Simulation summary

Compound	Symmetry	System	Functional	Remark	Result
SnGa4Sb2Se	I-42m, tetragonal	(001) face, terminated by half a layer of Ga over SnSe, from the bulk band edges	r²SCAN+rVV10	-	E_vac − E_VBM 4.50 eV
B2 RuTa	Pm-3m, cubic	(100) face, terminated by half a layer of Ru over Ta	r2SCAN	-	local magnetic moment of the topmost Ru atoms 0.11 Bohr magnetons
La4PSe3	Cmmm, orthorhombic	(110) face, terminated by 2 Se over 2 La and, on the other side, terminated by 2 La over PSe	r²SCAN+rVV10	-	surface energy γ̄ (mean of top and bottom surfaces) 1.45 J/m²; half the trace of the mean surface stress tensor (tensile positive) -0.2 N/m
Pb3GeO5	P21, monoclinic	As_Ge center, in the growth that favours it most	r²SCAN with HSE06 band edges	-	formation energy at the VBM for charge state +1 -1.88 eV; formation energy at the VBM for charge state -1 3.03 eV
Cu2La2O5	Pbam, orthorhombic	(010) face, terminated by O over La, from the bulk band edges	HSE06	-	EA 2.43 eV
β-Si3N4	P63/m	Ge on Si's site next to O on N's site	HSE06	the host may rearrange around Ge_Si–O_N(-3); some electrons of Ge_Si–O_N(-3) may be the host's own; shallow levels aren't counted	lowest stable charge state -3 e
InAgTeSe	Cc, monoclinic	H_i center	r²SCAN+rVV10 with HSE06 band edges	further charges may be stable	E(1-/1+) - E_VBM 0.90 eV; E_CBM - E(1-/1+) 0.02 eV
LaBN2	P-1	(010) surface, ending in N over N and La2B2N	r2SCAN	-	change in distance of the outermost N atoms from the slab midplane on relaxation -0.40 angstrom
erniggliite (SnTl2As2S6)	-	(0001) face, terminated by Tl over 3 S, from the bulk band edges	HSE06	-	E_vac − E_VBM 5.44 eV
BaH2TeO2F4	Pmn21, orthorhombic	(100) face, terminated by H over OF	r2SCAN	-	E_surf 0.22 J/m²
AlGa3P4	I-42m, tetragonal	V_Ga center, site 4d at 0 0.5 0.25	r²SCAN with HSE06 band edges	-	unpaired-spin count for q = +3 0.00; unpaired-spin count for q = +1 0.00; unpaired-spin count for q = -2 1; unpaired-spin count for q = -3 0.00
double perovskite RuNiLa2O6	-	-	r2SCAN	-	magnetic moment per atom 0.00 Bohr magnetons per atom
corundum aluminum oxide	-	sulfur interstitial migration, q=-2	CCSD(T) embedded in RPA+	this method missed its lab check	three-dimensional diffusion barrier 2.39 eV
Sc2GeO5	C2/c	(110) surface, ending in O over Ge	r2SCAN	-	offset of occupied surface levels above the VB edge 0.59 eV; direction-averaged surface stress (tensile positive) 1.9 N/m
Zr2HfCa3N6	C2/m, monoclinic	Nb_Hf center	DD-RSH-CAM	-	E(0/1+) - E_VBM 1.54 eV; E_CBM - E(0/1+) 0.00 eV
Co4TiMg	F-43m, cubic	(100) face, terminated by Mg over 2 Co	r2SCAN	-	work function Φ 3.64 eV